The etch step H2O2(g) → H2O (near the surface, with no covalent bond to it) + O (on its neighbour Si and the site's own Si), with the surface's Si-Si (the named bond) parted (the first reaction of H2O2 near the Si-Si back bond of (*Si)2Si(OH)2; once the site has reacted with 1 H2O) on Si(111) terminated with one H per outermost Si atom (1.15 nm² supercell) was studied in transition-state theory on HSE06-D3(BJ)//r2SCAN+rVV10 (remark: r2SCAN+rVV10 missed its lab check on barriers; another bond may react more easily), where its log10 of the reaction rate per free site (s⁻¹) from the gas at 1 Torr and 25 °C equals -7.5, its log10 of the reaction rate per free site (s⁻¹) from the gas at 1 Torr and 250 °C equals -3.9, its log10 of the reaction rate per free site (s⁻¹) from the gas at 1 Torr and 600 °C equals -1.7, its log10 of the unimolecular rate constant in s⁻¹ at 25 °C, adsorbed state to transition state equals -4.2, its log10 of the unimolecular rate constant in s⁻¹ at 250 °C, adsorbed state to transition state equals 2.6 and its log10 of the unimolecular rate constant in s⁻¹ at 600 °C, adsorbed state to transition state equals 6.2.